r2SCAN meta-GGA predicts that an AgZn3(0001) slab (P63/mmc) has a surface energy σ of 0.88 J/m2. r2SCAN meta-GGA predicts that an YBiAl2O6(11-23) slab (R3) has a surface energy σ of 1.36 J/m2. r2SCAN meta-GGA gives a Cs2W6Br3Cl11(10-14) slab (R3) (remark: perhaps lowered by a distortion) a surface energy σ of 0.09 J/m2. r2SCAN meta-GGA gives a Li3Ca4NbSi4(221) slab (P-43m) a surface energy σ of 0.72 J/m2. r2SCAN+rVV10 predicts that a CsGeH3(110) slab (P21/m) has a surface energy σ of 0.19 J/m2. r2SCAN meta-GGA gives a NiPd3O8(210) slab (P4332) (spin-unpolarized) (remark: may be polar) a surface energy σ of 1.75 J/m2. r2SCAN meta-GGA predicts that a CuAl4As3TeSe(001) slab (Imm2) has a surface energy σ of 0.35 J/m2. r2SCAN meta-GGA gives a Mg7Cd3Se2S8(21-30) slab (P3m1) a surface energy σ of 0.54 J/m2. DFT (PBEsol) predicts that a MgPdSn(110) slab (F-43m) has a surface energy σ of 1.02 J/m2. r2SCAN meta-GGA predicts that a CsMnGaF7(010) slab (C2) has a surface energy σ of 0.41 J/m2. r2SCAN meta-GGA predicts that a Tl2ZnSiTe4(310) slab (I-42m) has a surface energy σ of 0.24 J/m2. r2SCAN+U gives a MnGeO4(100) slab (Cmmm) a surface energy σ of 1.28 J/m2.